Computed values

Experimentally, unstrained AlAs (sphalerite, F-43m) has an electronic permittivity of 8.16 (extrapolated to high frequency). Experimentally, unstrained AlAs (zincblende, F-43m) has a refractive index of 3.2 (298 K). According to PBEsol+D4, B3 AlAs (+2% isotropic strain within the (111) plane) has a lowest zone-center optical phonon frequency (negative if imaginary) of 345.5 1/cm, a one-third of the trace of the high-frequency dielectric tensor of 9.624, an isotropically averaged refractive index n(λ → ∞) of 3.102 and a n$_{e}$ − n$_{o}$ of -0.042.